compound, symmetry, method, result, experimental value
KPt2Cu2Sb2, R-3m, r2SCAN, theoretical density 8.77 g/cc; signed distance to the hull of all other phases (positive above) 67 meV atom⁻¹; cohesive energy 3.93 eV per atom; total DOS at the Fermi energy 0.34 per eV per atom, -
ClLaN₂Sr₂, "P3̄m1, No. 164", r2SCAN, theoretical density 4.88 g/cc; signed distance to the hull of all other phases (positive above) 7 meV atom⁻¹; cohesive energy 4.69 eV per atom, -
W2O3SBr4, Cm, r2SCAN+rVV10, theoretical density 5.11 g/cc; signed distance to the hull of all other phases (positive above) 82 meV atom⁻¹; cohesive energy 4.68 eV per atom, -
Br₅PtRhSe, "P1̄, No. 2", r2SCAN+rVV10, theoretical density 6.24 g/cc; signed distance to the hull of all other phases (positive above) 6 meV atom⁻¹; cohesive energy 3.21 eV per atom, -
Cu₆O₁₂Sr₅Th, "C2/m, No. 12", r2SCAN+rVV10, theoretical density 6.58 g/cc; signed distance to the hull of all other phases (positive above) 41 meV atom⁻¹; cohesive energy 5.27 eV per atom; total DOS at the Fermi energy 0.14 per eV per atom, -
SbTeCl9, P63, r2SCAN+D4, theoretical density 2.94 g/cc; signed distance to the hull of all other phases (positive above) 7 meV atom⁻¹, -
CdCsCuS₂, "C222₁, No. 20", r2SCAN+rVV10, theoretical density 4.76 g/cc; cohesive energy 3.33 eV per atom, -
AgCs₃O, "P6₃/mmc, No. 194", r2SCAN+rVV10, theoretical density 4.58 g/cc; signed distance to the hull of all other phases (positive above) 32 meV atom⁻¹; cohesive energy 2.37 eV per atom, -
C₃GaTi₄, "R3̄m, No. 166", r2SCAN, theoretical density 5.19 g/cc; signed distance to the hull of all other phases (positive above) 15 meV atom⁻¹; cohesive energy 6.48 eV per atom; total DOS at the Fermi energy 0.23 per eV per atom, -
Cs2Te2O5, Amm2, r2SCAN, theoretical density 4.96 g/cc; signed distance to the hull of all other phases (positive above) 27 meV atom⁻¹; cohesive energy 3.67 eV per atom, -
NaLuF4, I4/mcm, r2SCAN, theoretical density 5.98 g/cc; cohesive energy 5.42 eV per atom, -
rock-salt YN, Fm-3m, r2SCAN, theoretical density 5.82 g/cc; signed distance to the hull of all other phases (positive above) -334 meV atom⁻¹; cohesive energy 6.41 eV per atom, "density 5.9 g/cm³, cohesive energy 1197 kJ/mol (heats of formation)"
F₆GeSn, "R3̄, No. 148", r2SCAN+rVV10, theoretical density 4.55 g/cc; signed distance to the hull of all other phases (positive above) 38 meV atom⁻¹; cohesive energy 4.20 eV per atom, -
F₂MoO₃Sn, "P1, No. 1", r2SCAN, theoretical density 4.53 g/cc; signed distance to the hull of all other phases (positive above) 95 meV atom⁻¹; cohesive energy 4.92 eV per atom, -
In₁₃N₃, "P3m1, No. 156", r2SCAN+rVV10, theoretical density 7.15 g/cc; cohesive energy 3.06 eV per atom; total DOS at the Fermi energy 0.251 per eV per atom, -
N₃Y₂Zr, "Immm, No. 71", r2SCAN, theoretical density 6.33 g/cc; signed distance to the hull of all other phases (positive above) 14 meV atom⁻¹; cohesive energy 6.68 eV per atom; total DOS at the Fermi energy 0.19 per eV per atom, -